{"compound": "CaB2C6", "space_group": "Amm2", "method": "r2SCAN meta-GGA", "theoretical density [g/cm^3]": 2.16, "signed distance to the hull of all other phases (positive above) [meV atom⁻¹]": 49, "cohesive energy per atom [eV atom⁻¹]": 6.88}
{"compound": "Ba2ScO4", "space_group": "I4/mmm", "method": "r2SCAN meta-GGA", "net magnetic moment μ [Bohr magnetons per atom]": 0.14}